VSeO4 (space group P2_1/c, #14), treated as non-magnetic | PBE0 | computed smallest direct gap: 2.679 eV
Ge3Cl8 (space group P2_1/c, #14), -0.8% [010] uniaxial strain | HSE06@PBE | computed smallest direct gap: 2.480 eV